RPBE at r2SCAN's lattice predicts that the (N_P–Vac_P) defect complex in zinc-blende InP (q = -1, point group C1) has an average N–In bond length (4 bonds of the defect N, 64-site supercell, single k-point) of 2.257 Å.